DFT results

r²SCAN+rVV10 predicts that OF (space group C2, monoclinic) has an E$_{f}$ of -0.11 eV per atom.
r²SCAN predicts that Al$_{2}$BeSiN$_{4}$ (space group I$\bar{4}$, tetragonal) has an E$_{f}$ of -1.48 eV per atom.
r²SCAN+rVV10 gives BiCs$_{2}$Sb (space group P2$_{1}$/c, monoclinic) an E$_{f}$ of -0.58 eV per atom.
r²SCAN predicts that ScZrN2 (space group P-3m1) has an E$_{f}$ of -2.07 eV per atom.